Pb2HfZrF12 in C222 by MGGAC → calculated bandgap energy 5.54 eV
Gd2Au2In in P4/mbm, #127 by HSE06 hybrid DFT → volume 24.3 Å3/atom